Computed values

Calculations on ordered Zr0.5Ti0.5N [C2/m] with DFT-LDA yield a N(E) within ~0.4 eV of EF of 0.395 states/eV per atom.

Calculations on a neutral vacancy on the aluminum sublattice (V_Al) in L21 AlNbRu2 (32-atom cell, from the pure elements) with r²SCAN yield an E_form of 4.99 eV.

With GGA-PBEsol, we obtain for arsenic at the selenium position (As_Se) in wurtzite cadmium(II) selenide (1 in 18) (remark: doubtful) a net spin magnetic moment per cell of 0.260 μ_B and a maximum local spin moment of 0.049 μ_B.

Calculations on CoSn2 (cobalt distannide) [I4/mcm] with GGA-PBE (remark: doubtful: it includes the strain energy of another functional's geometry) yield an E_f of 0.17 eV/atom.

Calculations on Co3Ge2Ni [Pm] with r²SCAN yield a volume per atom of 11.4 Å³/atom.

With GGA-PBEsol, we obtain for NaBa2O6Cl [Fm-3m] an average electron effective mass of 0.51 m₀.

Calculations on AsNiSe [P2_13] with GGA-PBE yield an E_f of -0.29 eV/atom.

With HSE, we obtain for GeHfN8Sn4 [Pm] a calculated E_gap of 1.55 eV.

Calculations on MgCo2S4 (magnesium cobalt sulfide) [Fd-3m] with PET-OMat-S (machine-learned potential) yield a volume per atom of 16.8 Å³/atom.

Calculations on ordered HfSe1.5S0.5 [P-3m1] with MACE-MPA-0+D3(BJ) (machine-learned potential) yield an elastic stiffness constant C44 of 15.39 GPa and a Hill-averaged Poisson ratio of 0.200.

With GGA-PBEsol, we obtain for AgAlF5K [Pmmm] a volume per atom of 14.9 Å³/atom.

With GGA-PBEsol, we obtain for nitrogen at the oxygen position (N_O) (site 1 of 4) in LuO8Ta2Y [C2] (12.5% N) a net spin magnetic moment per cell of 1 μ_B and a maximum local spin moment of 0.499 μ_B.

Calculations on Bi substituting for Si (site 2 of 4) in Zr4RuPt3Si4 [Pm] (1 in 8) with GGA-PBE yield a unit cell dimension a of 6.689 Å, a b-axis lattice constant of 3.983 Å, a c-axis lattice parameter of 7.686 Å, a mean dopant–neighbour distance over the 9 closest atoms of 2.864 Å and a relative change in mean atomic volume of 3.741 %.

Calculations on antiperovskite Ca3PbO [Pm-3m] with WC (remark: doubtful) yield a polycrystalline shear modulus in the Voigt-Reuss-Hill approximation of 46.00 GPa, an isotropic Young's modulus in the Voigt–Reuss–Hill (VRH) scheme of 109.4 GPa, an elastic stiffness constant C11 of 106.1 GPa, an elastic stiffness constant C12 of 34.89 GPa, an elastic stiffness constant C44 of 54.59 GPa and a Hill-averaged Poisson ratio of 0.189.

Calculations on the (001) rock salt caesium bromide surface (14.4 Å film) with HSE yield a calculated E_gap of 5.32 eV. Measurements on bulk CsBr (Pm-3m) find a band gap of 7.3 eV.

With GGA-PBEsol, we obtain for the (11-20) surface of ScInN2 [P3m1] (5.3 Å film) a specific surface energy of 1.59 J/m2.

With GGA-PBE, we obtain for the (010) surface of TaVP2 [Imm2] (9.9 Å film) an electron work function of 4.75 eV.

With GGA-PBEsol, we obtain for Lu3O7Ta [C222_1] a volume per atom of 12.7 Å³/atom.

Calculations on gallium at the silicon position (Ga_Si) in GeN2OSi [P2_1] (1 in 6) with GGA-PBEsol yield a unit cell dimension a of 5.412 Å, a b-axis lattice constant of 5.036 Å, a c-axis lattice parameter of 5.438 Å, a mean dopant–neighbour distance over the 4 closest atoms of 1.873 Å and a relative change in mean atomic volume of 2.475 %.

Calculations on ordered Hf0.5Zr0.5GeO4 [I-4m2] with GGA-PBEsol yield a unit cell dimension a of 6.678 Å and a c-axis lattice parameter of 6.253 Å.

Calculations on chlorine at the sulfur position (Cl_S) in zirconium sulfocarbide MAX phase (1 in 8) with r²SCAN yield a substitution energy E_sub of 1.29 eV.

Calculations on B substituting for C in CO2 [P3121] (1 in 9) with GGA-PBEsol yield a substitution energy E_sub of -2.80 eV.

Calculations on the (100) N2SnSr surface [P4/nmm] (8.0 Å film) with TPSS yield an ionization potential of 3.64 eV.

With DFT-LDA, we obtain for the (110) Ga2InP3 surface [Cmc2_1] (11.6 Å film) a calculated lowest direct band-gap energy E_dir of 1.464 eV.

Calculations on Pb substituting for Sb (site 2 of 2) in hexagonal GeSb4Te7 [P-3m1] (1 in 12) with rev-vdW-DF2 (remark: doubtful) yield a c-axis lattice parameter of 23.78 Å.

With GGA-PBEsol, we obtain for arsenic at the sulfur position (As_S) (4-fold site) in a sheet of HfS3 (hafnium trisulphide) (16.7% As) (remark: doubtful) an electron work function of 5.47 eV.

With GGA-PBE, we obtain for F substituting for O (site 2 of 6) in Hf3ZrO8 [Pmm2] (1 in 16) (remark: doubtful) a net spin magnetic moment per cell of 0.000 μ_B and a maximum local spin moment of 0.000 μ_B.

Calculations on a (001) film of Sr2FeO4 (about 12 Å thick (on the ordered crystal's own axes), with Mg for the outermost Sr) with GGA-PBE yield an average nearest-neighbor distance of 2.022 Å, a height difference Δz between the highest and lowest atoms of 9.987 Å and a shortest interatomic distance between a substituted site and the remainder of the film of 2.227 Å.

With GGA-PBEsol, we obtain for ZnSnO3 (zinc tin trioxide) [C2/m] a unit cell dimension a of 12.21 Å, a b-axis lattice constant of 3.225 Å, a c-axis lattice parameter of 6.804 Å, a mass per unit volume of 6.030 g/cm^3, an average nearest-neighbor distance of 1.974 Å and a β (conventional cell) of 107.5 °.

Calculations on AuCuInLi [F-43m] with PET-OMAD-S (machine-learned potential) yield a volume per atom of 15.2 Å³/atom.

With GGA-PBE, we obtain for Be5CdO6 [Cm] a unit cell dimension a of 15.50 Å, a b-axis lattice constant of 2.806 Å, a c-axis lattice parameter of 4.643 Å, a mass per unit volume of 4.168 g/cm^3, an average nearest-neighbor distance of 1.679 Å and an avg. distance from Cd to its 4 NNs of 2.132 Å.

Calculations on chlorine at the sulfur position (Cl_S) (next to 3 Mo) in MoS4Ta [P-6m2] (25% Cl) with PBE+D3(BJ) yield a unit cell dimension a of 3.229 Å, a c-axis lattice parameter of 12.12 Å, a mean dopant–neighbour distance over the 3 closest atoms of 2.551 Å and a relative change in mean atomic volume of 1.126 %.